First-principles data

MnAu5 in P-62m, +6.75% shear strain between [0001] and [1-100] by vdW-DF-cx -> net magnetic moment μ 0.71 Bohr magnetons per atom
MnCoF6 in No. 148 by TASK (remark: not the ground state) -> net magnetic moment μ 0.78 Bohr magnetons per atom
MnRh2Al3 in No. 123, biaxially strained by -1.5% in the (001) plane by optB88-vdW -> net magnetic moment μ 0.38 Bohr magnetons per atom
antiperovskite Co3InN by PBEsol+SOC -> net magnetic moment μ 0.53 Bohr magnetons per atom